Computed values

Within LDA, a sheet of InSbTe2Se (remark: doubtful: it includes the strain energy of another functional's geometry) is found to have a mixing energy relative to isostructural InSbTe3 and InSbSe3 sheets of 21.76 meV per atom.
the HfSiC2(11-20) surface (space group #160) (9.8 Å film) was studied in LDA, where its electron affinity equals 3.27 eV.
Within PW91, a (0001) film of Re3Ni (about 9 Å thick, with Co for the outermost Ni) is found to have a work function Φ of 4.92 eV.
Experiment gives HfRe2 (P63/mmc) a band gap of 0 eV (C14, a metal, no gap). Within optB88-vdW, HfRe2 (space group #194) is found to have a calculated bandgap energy of 0.00 eV.
Within PBE0@PBE, a sheet of AgSbBr4 (space group P2/m) (3 layers) is found to have an electron affinity of 4.07 eV.
the RbYS2(11-20) surface (space group #166) (6.1 Å film) was studied in PBE, where its surface energy σ equals 0.66 J m⁻².
Within PET-OMat-S (machine-learned potential), NbWCN (space group #156) is found to have an atomic volume of 10.9 Å3/atom.
Within PBEsol, the neutral Te vacancy in rock salt indium monotelluride (32-atom cell) is found to have a mean outward relaxation of the nearest neighbours around the defect of -0.272 Å and a max. displacement of host atoms of 1.386 Å.
Within r2SCAN+rVV10, GeSb2S4 (space group #160) is found to have a calculated largest eigenvalue gap in the neighborhood of the Fermi level of 0.208 eV and a calculated E_LUMO − E_HOMO of 0.208 eV.
Co2Cu2Al (space group #44) was studied in EAM (force field) (remark: doubtful: it relaxed to a cell whose proportions differ from the given one's by over 8%), where its atomic volume equals 12.5 Å3/atom.
Within PBEsol, ordered Ga0.2Al0.8Sb (space group #160) is found to have a cell parameter a of 4.357 Å, a length of lattice vector c of 53.27 Å, a theoretical density of 4.473 g cm⁻³, a mean NN distance of 2.664 Å and a shortest nearest-neighbor distance of 2.649 Å.
Within HSE06@PBE, the neutral Cl vacancy (2-fold site) in zirconium(IV) chloride (space group #13) (30-atom cell) is found to have a calculated largest eigenvalue gap in the neighborhood of the Fermi level of 3.655 eV, a calculated E_LUMO − E_HOMO of 1.155 eV, a cell spin magnetic moment of 1 μB and a maximum local spin moment of 0.316 μB.
A neutral O interstitial in Si4Ge3C (space group P-43m) (32-atom cell, from the pure elements) was studied in PBE, where its defect formation enthalpy ΔHf equals -1.83 eV.
the PdNiSi2(010) surface (space group #31) (16.1 Å film) was studied in PBEsol, where its density of states within about 0.2 eV of the Fermi energy equals 0.391 states/eV per atom.
the AuInTe2(11-20) surface (space group #156) (4.6 Å film) was studied in LDA (remark: doubtful: it includes the strain energy of another functional's geometry), where its surface energy σ equals 0.28 J m⁻².
Within LDA, SnGeSTe (space group #8) is found to have an atomic volume of 24.8 Å3/atom.
HfPtSe2Te2 (space group #6) was studied in r²SCAN, where its density of states within about 0.2 eV of the Fermi energy equals 0.109 states/eV per atom.
Within PBE, TiMoCu2 (space group #31) is found to have a cell parameter a of 4.405 Å, a b lattice parameter of 4.803 Å, a length of lattice vector c of 5.306 Å, a theoretical density of 8.014 g cm⁻³, a mean NN distance of 2.593 Å and a shortest nearest-neighbor distance of 2.592 Å.
The neutral Si vacancy (next to 4 Sn) in ordered Sn0.25Ge0.125Si0.625 (space group #160) (32-atom cell) was studied in PBEsol, where its density of states within about 0.4 eV of the Fermi energy equals 0.193 states/eV per atom.
Within PET-OMAD-S+D3(BJ) (machine-learned potential), the neutral S vacancy (site 1 of 2) in Ga4TeSeS2 (space group #156) (32-atom cell, from the pure elements) is found to have a defect formation enthalpy ΔHf of 3.37 eV.
The (11-20) surface of Al2AsSb (space group R3m) (6.3 Å film) was studied in PBE, where its surface energy σ equals 0.61 J m⁻².
the LaSbTe(100) surface (space group #129) (8.8 Å film) was studied in LDA, where its IP equals 4.68 eV.
the MoSi3C4(11-20) surface (space group #156) (4.6 Å film) was studied in revPBE (remark: doubtful: it includes the strain energy of another functional's geometry), where its surface energy σ equals 2.31 J m⁻².
Within PBE, a substitutional S impurity at the N site in Ga2NP (space group #156) (1 in 9) is found to have a density of states within about 0.4 eV of the Fermi energy of 0.060 states/eV per atom.
ordered PbS0.8Se0.2 (space group #12) was studied in PBE, where its shortest nearest-neighbor distance equals 2.984 Å.
Within PBEsol, a substitutional Se impurity at the S site in zirconium silicon sulfide (space group #129) (1 in 8) is found to have a ΔE_sub of 0.59 eV.
Within PBE+D3(BJ), a substitutional Cr impurity at the Mo site (site 3 of 4) in ordered MoS1.75Se0.25 (space group #6) (1 in 8) (remark: doubtful) is found to have a ΔE_sub of 0.83 eV.
Within PBE+rVV10L, rutile rhodium dioxide is found to have a density of states within about 0.2 eV of the Fermi energy of 0.614 states/eV per atom.
the rock salt lutetium bismuthide(001) surface (space group #225) (6.1 Å film) was studied in MACE-MPA-0 (machine-learned potential), where its surface energy σ equals 0.42 J m⁻².
Ag3AuHg4Te4I4 (space group Pm) was studied in PBEsol (remark: doubtful), where its hole effective mass mh* harmonically averaged over directions equals 0.341 m_0.
Within PBE, a substitutional P impurity at the Se site (next to 3 Bi and 3 Sb) in a sheet of GeBiSbSe4 (1 in 16) (remark: doubtful: the moment doesn't fit the electron count, so bands are partly filled on this k-mesh) is found to have a cell spin magnetic moment of 0.777 μB and a maximum local spin moment of 0.079 μB.
Within PBE, the neutral Zr vacancy in ZrWCB (space group #160) (28-atom cell) is found to have a density of states within about 0.4 eV of the Fermi energy of 0.346 states/eV per atom.